rhombohedral Na2Ba3Sr3Ca2B6N12 [R-3m], (11-20) facet; r²SCAN (remark: may be polar); surface energy: 1.12 J/m2
orthorhombic Ca-Rh-Al compound CaRhAl [Pnma]; r²SCAN; density: 4.87 g/cm³; energy above competing phases: 75 meV/atom; cohesive energy: 4.41 eV/atom; states at Fermi level: 0.48 per eV per atom
rhombohedral NaHf4Ta5C8Sb2 [R-3m]; r²SCAN; bulk modulus: 172 GPa
orthorhombic KB4CN3 [Pmm2]; r²SCAN; bulk modulus: 95 GPa
SrCdB8O14 [Pm]; the study of doping limits (r2SCAN, against HSE06's band edges); p-type doping limit above the valence-band top: 1.19 eV; n-type doping limit below the conduction-band bottom: 0.81 eV
tetragonal Fe-Pt-Au compound Fe5Pt4Au [P4/nmm]; r²SCAN; energy of formation: -0.26 eV/atom
orthorhombic NaRhIrP (sodium rhodium iridium phosphide) [Cmcm]; GGA-PBEsol; energy of formation: -0.31 eV/atom
trigonal Zr-Ti-Sn compound Zr11TiSn6 [P-31m]; r²SCAN; theoretical band gap: 0.00 eV
monoclinic Si4B4O7N4H2 [C2]; r²SCAN; shear modulus: 32 GPa; Young's modulus: 80 GPa
LiMo10N12 [P-31m]; r²SCAN; net moment: 0.00 μB/atom
hexagonal Ir-Zn compound IrZn [P-6m2], (10-10) facet, slab: large; r²SCAN; adsorption energy of N by r2SCAN: 0.37 eV; adsorption energy of O by r2SCAN: 0.72 eV; adsorption energy of N less that of O by r2SCAN: -0.35 eV
hexagonal Zr5Ge4 (zirconium germanide) [P63/mcm], compare: structure; BEEF-vdW against the same structure relaxed again; energy in BEEF-vdW above the lower structure in its try's report: 26 meV per atom
triclinic Ba16CuAl6NbSb8S40 [P1]; HSEsol; theoretical band gap: 1.48 eV
tetragonal Sc-Fe-Co-Pt compound ScFe2Co4Pt9 [P4/mmm], (114) facet; r²SCAN (remark: on (114), O next to Sc, H to Pt); energy of H2O's fragments side by side in r2SCAN: -1.28 eV
orthorhombic Ta2NbCo3Si3 (tantalum niobium cobalt silicide) [Pnma], (111) facet, non-spin-polarized; r²SCAN; surface energy: 3.00 J/m2
Zr4W3Re5 [Amm2], (111) surface; r²SCAN; surface energy: 3.09 J/m2